In2Ga3BAs6 in Pmm2, neutral Vac_As (site 2 of 6), relative to the pure elements, supercell of 24 atoms / PBEsol / E_form: 2.01 eV